- BaCo₄InO₇ (P1, triclinic): DFT-HSE06 sizes of the largest moments within atomic spheres (Co) 2.85 μB, sizes of the largest moments within atomic spheres (O) 0.22 μB